{"formula": "titanium", "sg": "P63/mmc, No. 194", "case": "La solute atom at an Ti lattice site near the I2 SF on (0001)", "xc": "DFT-r2SCAN", "dNN(La), site closest to fault plane [Å]": 2.996, "dNN(La) far from the fault [Å]": 3.026, "relaxation volume far from the fault [Å³]": 13.0}
{"formula": "gaseous Nb(iPr)F4⁺", "case": "doublet, cation of: tetrafluoro(isopropyl)niobium", "xc": "ωB97X-D3(BJ)", "Hirshfeld charge on Nb [e]": 1.26, "Hirshfeld charge on the isopropyl group [e]": 0.34, "q_Hirshfeld per F atom [e]": -0.15, "Hirshfeld ρs(Nb)": 0.17, "stockholder spin population of the i-Pr ligand": 0.77, "Hirshfeld spin on each F": 0.01}
{"formula": "adsorbate-free Ni(111) surface", "case": "ordered monolayer of the alkyne C8H6 (R-C≡CH → RCC* + ½ H2, R = phenyl), 3.21 molecules/nm², 1 per cell", "xc": "rev-vdW-DF2", "mean number of adsorbate–substrate bonds [per molecule]": 6, "average C–Ni bond length (molecule–surface) [Å]": 1.99}
{"formula": "Si2H6* + Br* ⟶ SiH3SiH2* + HBr* over the Si-terminated tetragonal-phase MoSi2(112) slab precovered with 6.5 Br atoms per nm²", "case": "cell cross-section 1.24 nm^2", "xc": "RPBE//rev-vdW-DF2", "remark": "the layer has a lower arrangement that the search missed; the barrier may be too high, as the path starts above the reactants' lowest state; the surface itself rearranges; the layer rearranges into a higher form than its reference, and a lower one may exist", "ΔΔE_TS (covered − clean, each vs. gas phase) [eV]": 2.48}
{"formula": "A-type lanthana", "case": "Cu_{La}, charge -1, spin 1/2, about Cs symmetry, nucleus: La with 7 O at 2.36 to 2.82 Å, 4.03 Å from the atom with the most spin, mean of 2 alike", "xc": "PBEsol on HSE06 geometries", "remark": "hardly checked against measurements for such a metal; the isotropic part lacks core polarization", "isotropic hyperfine constant a_iso of ¹³⁹La [MHz]": 11.8, "¹³⁹La dipolar hyperfine term A_dip (A∥ = A_iso + 2A_dip) [MHz]": 3.23}
{"formula": "wurtzite aluminum nitride", "sg": "P63mc, No. 186", "case": "Zr_{Al}-O_{N} associate, charge 0, spin 1, about Cs symmetry, nucleus: Al with 1 O at 1.82 Å and 3 N at 1.85 to 1.88 Å, 3.21 Å from the atom with the most spin, mean of 2 alike", "xc": "r2SCAN on HSE06 geometries", "remark": "the ground state is unsure; the isotropic part lacks core polarization", "²⁷Al Fermi contact coupling A_iso [MHz]": 6.06, "²⁷Al dipolar hyperfine coupling b (A∥ = a_iso + 2b) [MHz]": 0.52}
{"formula": "4H-silicon carbide", "sg": "P63mc, No. 186", "case": "V_{C}-O_{C} associate, h and k C sites, moment 0 μB for q = 0 and 1 μB for q = -1, metastable structure for q = 0", "xc": "DD-r2SCAN + one-dimensional multiphonon theory with HSE06 coupling", "remark": "from an extrapolated curve; such values missed their lab check badly, and real capture can be far faster", "electron capture cross section by direct multiphonon emission at room temperature for the defect in charge state 0 [cm²]": 2.7e-15}
{"formula": "SiHCl3* → SiHCl2* + Cl* on Ni/Si-terminated NiSi(111) with 1.9 Cp/nm² preadsorbed", "case": "cell cross-section 1.54 nm^2", "xc": "RPBE//rev-vdW-DF2", "remark": "the surface itself rearranges; the layer rearranges into a higher form than its reference, and a lower one may exist; a lower path, on which other bonds change too, may exist; the saddle is mainly another motion than the bond's breaking; the reactant is unbound in this method, so this means little", "activation energy from the adsorbed reactant [eV]": 1.56}
{"formula": "second transition state in the aqueous oxidation of the Si-Si bond of SiF2-Si on an edge of a ten-atom cage cut from silicon and capped with H, as on a (100) face (a cluster model of silicon) by H2SO5", "case": "3 further explicit waters, etchant at 1 mol/L, its parts already together, multistep oxidation; at this point: Si-O forms, Si-Si breaks, O-O breaks and H transfer", "xc": "ωB97M-V/SMD//B3LYP-D4", "Wiberg bond index of the Si–Si bond to the leaving group": 0.75, "IAO atomic charge at the Si centre [e]": 1.23, "IAO atomic charge on the departing Si atom [e]": 0.00}
{"formula": "GaN(0001), 3/4 OH- and 1/4 H2O-terminated at the surface Ga atoms", "case": "reaction O-H* + TiCl4 → O-TiCl3* + HCl (first ligand exchange), periodic surface cell, 1.05 nm²", "xc": "transition-state theory on r2SCAN+rVV10", "remark": "this method missed its lab check on barriers; a higher saddle may lie on the way; other bonds change too; the polar slab has an unscreened field; the saddle may be that of another motion", "log10 of the gas-surface reaction rate in s⁻¹ per free site at a reactant gas pressure of 1 Torr and 300 °C": 1.4, "log10 of the gas-surface reaction rate in s⁻¹ per free site at a reactant gas pressure of 1 Torr and 400 °C": 1.4, "lg(k/s⁻¹), adsorbed state → TS, at 100 °C": -4.8, "lg(k/s⁻¹), adsorbed state → TS, at 200 °C": -0.8, "lg(k/s⁻¹), adsorbed state → TS, at 300 °C": 1.7, "lg(k/s⁻¹), adsorbed state → TS, at 400 °C": 3.6}
{"formula": "reaction Ru(acac)2(CO)2* + O* → Ru(CH3C(O)CHC(CH2)O)(acac)(CO)2* + OH* on Ru(10-15) precovered with 5.9 O per nm²", "case": "1.69 nm² cell, acac: acetylacetonate", "xc": "r2SCAN+rVV10//rev-vdW-DF2", "remark": "the same calculation in rev-vdW-DF2 missed its lab check on clean surfaces' barriers; the layer rearranges into a higher form than its reference, and a lower one may exist; the search may have missed a lower arrangement of the layer", "activation energy Ea (reference: reactants adsorbed separately) [eV]": 1.57}
{"formula": "zircon (ZrSiO4)", "case": "Y_{Zr}-F_{O} associate, charge +1, spin 1/2, about C1 symmetry, nucleus: Zr with 8 O at 2.07 to 2.31 Å, 2.2 Å from the atom with the most spin", "xc": "DFT-HSE06", "quadrupolar coupling constant of ⁹¹Zr [MHz]": -16.7, "EFG asymmetry parameter η": 0.22, "site spin magnetisation (Voronoi-cell integration) [electrons]": -0.014, "s-projected spin magnetization within the atom's PAW sphere [electrons]": -0.002, "PAW-sphere p spin population of the atom [electrons]": -0.001, "d-projected spin magnetization within the atom's PAW sphere [electrons]": -0.010}
{"formula": "diffusion of the pair of substitutional P and a vacancy on Ni sites along the Σ3 (112)[1-10] symmetric tilt grain boundary in CsCl-type NiAl", "xc": "DFT-PBEsol", "remark": "not checked against measurements", "point-defect segregation energy from bulk NiAl (negative if exothermic) [eV]": -1.12}
{"formula": "alpha-aluminum oxide", "case": "Ta_{Al}, charge -3, spin 1/2, about C1 symmetry, nucleus: Al with 3 O at 1.83 to 1.93 Å, 2.54 Å from the atom with the most spin", "xc": "r2SCAN on HSE06 geometries", "remark": "this charge is never the stable one; the isotropic part lacks core polarization", "²⁷Al Fermi contact coupling A_iso [MHz]": -27.4, "²⁷Al dipolar hyperfine coupling b (A∥ = a_iso + 2b) [MHz]": 4.61}
{"formula": "Ta5N6", "sg": "P63/mcm, No. 193", "case": "O hopping between interstitial positions, parallel to [001], where diffusion is fastest, H2O and H2 partial pressures of 1 bar each, dilute-solution approximation, ignoring compound formation", "xc": "PBEsol + harmonic transition-state theory on rescaled r2SCAN geometries and vibrations", "remark": "not checked against measurements; the real crystal is probably full of vacancies, unlike this ideal one; a lower path may have been missed", "log10 permeability in atoms/(m·s) at 100 °C": -49.4, "log10 permeability in atoms/(m·s) at 400 °C": -18.3, "log10 permeability in atoms/(m·s) at 800 °C": -3.7}
{"formula": "Al(N(CH3)2)(dmap) adsorbed on Al/Cu-terminated η2-CuAl(001) (axes b < c < a)", "case": "dmap: 1-dimethylamino-2-propoxide", "xc": "r2SCAN+rVV10//rev-vdW-DF2", "remark": "the same calculation in rev-vdW-DF2 missed its lab check", "ΔEf (vs. Al(s), CH4(g), H2O(g), NH3(g), H2(g)) [eV]": 2.97}
{"formula": "single chlorine adatom on a bare InP(110) surface", "xc": "r2SCAN+rVV10", "shortest adatom–In bond length at the saddle point of the hop with the lowest activation energy [Å]": 2.81, "height h at the TS of the most favorable hop, above the top atom of the clean surface [Å]": 0.85, "Bader charge in the transition state (TS) of the easiest hop [e]": -0.67, "absolute Hirshfeld spin moment of the adatom at the saddle point of the easiest hop [μB]": 0.08}
{"formula": "HfZrO4", "sg": "Pc", "case": "Si on Hf's site next to Sr on Hf's site, polar orthorhombic phase, Hf and Zr in alternate (001) planes, charge -2", "xc": "DFT-r2SCAN", "remark": "such values missed their lab check", "O 1s binding energy shift relative to defect-free bulk in the initial-state approximation (single atom 1.3 Å from the defect centre) [eV]": -0.22, "O 1s binding energy shift relative to defect-free bulk in the initial-state approximation (single atom 1.8 Å from the defect centre) [eV]": 0.35, "O 1s binding energy shift relative to defect-free bulk in the initial-state approximation (single atom 2.2 Å from the defect centre) [eV]": 0.18, "O 1s binding energy shift relative to defect-free bulk in the initial-state approximation (single atom 2.6 Å from the defect centre) [eV]": -0.61, "initial-state O 1s ΔBE referenced to the defect-free host (1 atom, distance to defect center 2.8 Å, algebraic minimum over 2 nonequivalent sites at that distance) [eV]": -0.64, "initial-state ΔEB(O 1s) w.r.t. perfect crystal (one atom at r = 2.8 Å from defect center, higher-valued of 2 site types at this r) [eV]": -0.42}
{"formula": "polar orthorhombic (Pca21) HfO2 with Mg on 6.25% of the cation sites and W on 6.25% of the cation sites", "case": "stress-free, one quasi-random Hf28Mg2W2O64 cell", "xc": "HSE06 on r2SCAN+rVV10 geometries", "remark": "not checked against measurements", "calculated electronic band gap (counting any defect levels) [eV]": 3.94}
{"formula": "chlorinated monoclinic HfO2(-111) (2.3 terminal Cl nm⁻², 6.9 bridging Cl nm⁻²)", "case": "one impact of a neutral 50 eV Ar atom, normal incidence aimed 0.48 Å from Cl and 1.72 Å from Hf, these being 1.1 Å above and 0.6 Å below the top respectively, slab at 0 K", "xc": "PBEsol on r2SCAN geometries", "remark": "not checked against measurements; one trajectory, not a mean", "E(relaxed slab) + E(departed species at rest) − E(initial slab) − E(free projectile) [eV]": 2.07}
{"formula": "tetragonal PbZr0.5Ti0.5O3(001) thin film (space group P4mm) with chromium (001) top and bottom electrodes shorted together", "case": "17 cation planes thick, ending in (Zr,Ti)O2, ordered alloy, bcc Cr strained to fit the film, abrupt single-domain model", "xc": "r2SCAN+rVV10", "remark": "not checked against measurements", "out-of-plane strain at the film centre with respect to bulk constrained to the same in-plane lattice [%]": -0.3, "mean cation–anion relative polar displacement along the plane normal in the bulk [Å]": 0.42}
{"formula": "Hf(HCl)(NH)Cl3 on Hf/N-terminated HfN(100)", "xc": "rev-vdW-DF2", "remark": "some starts fell apart, so it may be short-lived", "shortest interfacial Hf–N bond, adsorbate Hf to surface N [Å]": 2.13, "nearest-neighbor distance from adsorbate Hf to surface Hf [Å]": 3.08, "shortest interfacial Cl–Hf bond, adsorbate Cl to surface Hf [Å]": 2.61, "shortest interfacial N–Hf bond, adsorbate N to surface Hf [Å]": 2.12, "largest Hf-Cl bond length inside the adsorbate [Å]": 2.86, "d_Cl–H of the adsorbed species [Å]": 1.30}
{"formula": "clean GaSb(110)", "case": "neutral Si atom on Ga's site, 1.58 nm² cell", "xc": "RPBE//r2SCAN+rVV10", "remark": "r2SCAN+rVV10 missed its lab check", "energy change on moving the atom from the sixth layer to the top layer [eV]": -0.33, "E_seg (layer 6 → layer 2), negative if favorable [eV]": -0.06, "ΔE_seg(L6→L3), negative for favourable segregation [eV]": -0.12, "segregation energy to the 4th atomic layer from the 6th (negative = energetically favored) [eV]": 0.09}
{"formula": "F-adsorbed Cu(100) (θ = 15.8 F/nm², initially adsorbate-free surface)", "case": "reaction HF(g) → F(surface) + 1/2 H2(g), 1.01 nm^2 surface supercell", "xc": "RPBE//r2SCAN+rVV10", "remark": "r2SCAN+rVV10 missed its lab check; a rebuilt layer, which a real surface needn't reach", "coverage-averaged reaction energy, 0 → this coverage [eV]": 0.39}
{"formula": "Si0.5Ge0.5(100) with all dimers as OH–Si–Ge–H, alternating in orientation along the row", "case": "C atom (in C4F6; bonded to 2 F and C) of reacted hexafluorobutadiene (inserted into a surface Ge-Si bond), at a coverage of 0.82/nm²", "xc": "r2SCAN on r2SCAN+rVV10 geometries", "remark": "one random arrangement of the alloy; other products may be lower; less sure, as electrons probably drifted into a level that the hole pulls down", "final-state partial charge on C from Bader analysis, including the charge of the core hole [e]": 0.26, "Bader electron gain ΔN of the adsorbate in response to core ionization (overestimates the transferred charge)": 0.37}
{"formula": "bare low-quartz SiO2(0001), reconstructed with surface siloxane bridges, plus 3.5 added HCl per nm²", "case": "recoil ejection of H from the surface, PKA: outermost H with 1 H–O bond to the surface, direction: outward normal, cell: 1.44 nm², temperature: 0 K", "xc": "r2SCAN molecular dynamics", "remark": "not checked against measurements; from the kinematics of one elastic head-on hit from behind, so not a sputtering threshold", "lowest helium ion kinetic energy that can impart the threshold recoil [eV]": 8.95, "lowest neon ion kinetic energy that can impart the threshold recoil [eV]": 31.7, "lowest argon ion kinetic energy that can impart the threshold recoil [eV]": 59.9, "lowest krypton ion kinetic energy that can impart the threshold recoil [eV]": 122, "lowest xenon ion kinetic energy that can impart the threshold recoil [eV]": 190, "threshold incident electron energy Eth for knock-on ejection [keV]": 2.64}
{"formula": "rearranged amorphous Si3N4 with F and NH", "case": "one impact of a neutral 25 eV Cl atom, 0° incidence, line of flight 1.77 Å from H located 0.7 Å above the top and 1.30 Å from N located at the top, surface temperature 0 K", "xc": "r2SCAN molecular dynamics", "remark": "one trajectory, not a mean; a learned potential made the glass", "max. Cl depth relative to the highest host atom (positive below, negative above) [Å]": 0.32, "projectile–F distance of closest approach [Å]": 2.61, "projectile–H distance of closest approach [Å]": 1.67, "projectile–N distance of closest approach [Å]": 1.66, "projectile–Si distance of closest approach [Å]": 1.61, "highest recoil energy among the slab's silicon atoms [eV]": 4.60}
{"formula": "Ga7AlAs8", "sg": "F-43m", "case": "Re on Al's site, an ordered alloy, with the pure elements as reservoirs", "xc": "r2SCAN with HSE06 band edges", "remark": "not checked against measurements", "E_form (EF at midgap) [eV]": 3.45, "energetically most favorable charge state, Fermi level halfway between VBM and CBM [e]": 0.00}
{"formula": "bare tungsten (110) substrate", "case": "band of the W-O stretch of O bonded to Mo and three W (mixed with the Mo-O stretch of O bonded to Mo and three W; the 2nd highest in wavenumber of 3 such; 2 modes per cell) at the reacting site after the step MoO2Cl* → MoO2* + Cl* (earlier: MoO2Cl2 dissociates at its bond to Cl), supercell cross-section 1.1 nm²", "xc": "r2SCAN+rVV10", "remark": "not checked against measurements; other bonds also changed, which the equation doesn't show; the product may have lower forms", "absolute IR intensity A per cell (E-field perpendicular to the surface) [km/mol]": 0.4}
{"formula": "gas-phase dissociative ionization e⁻ + As(NH2)(NHtBu)2 → As(NHtBu)2 + NH2⁺ + 2 e⁻", "xc": "B2GP-PLYP-D3(BJ)//ωB97X-D3(BJ)", "remark": "not checked against measurements", "thermodynamic threshold energy at 0 K [eV]": 13.99}
{"formula": "activated complex for fluorine diffusion into the (100) face of molybdenum", "case": "θ_F = 1.3 atoms/nm², between the lowest surface minimum and the lowest subsurface minimum at depth ≤ 2.15 Å", "xc": "rev-vdW-DF2", "F height above the topmost atoms of the clean surface [Å]": -2.45, "closest fluorine–molybdenum contact distance [Å]": 2.04, "AIM atomic charge q_F [e]": -0.81}
{"formula": "antiparallel bilayer of GaSe-type AlSe on GaSe in AbbA CbbC stacking", "case": "atomic planes listed from the bottom, A/B/C for anions, layers strained to share one in-plane unit cell", "xc": "rev-vdW-DF2 with spin-orbit coupling", "remark": "not checked against measurements", "valence band edge vs. the vacuum level above the top surface (at 0.14 of the way along Γ→K) [eV]": -5.657, "layer 1 contribution to the VBM (layers counted from the bottom) [%]": 62, "layer 2 contribution to the VBM (layers counted from the bottom) [%]": 38, "CBM at M vs. vacuum (top surface) [eV]": -4.122, "layer-projected weight of the conduction band minimum (CBM) on layer 1 from the bottom [%]": 32, "layer-projected weight of the conduction band minimum (CBM) on layer 2 from the bottom [%]": 68}